## WMoGe2Si2 (space group Amm2), +3% biaxial strain in the (001) plane
DFT (PBE) results
energy relative to the unstrained cell: 32.28 meV/atom
mean in-plane stress, positive in tension: 11.28 GPa

## Rb3TiF7 (space group P4/mbm), -0.5% uniaxial strain along [100]
DFT (PBE) results
energy relative to the unstrained cell: 0.063 meV/atom
uniaxial stress, positive in tension: -0.088 GPa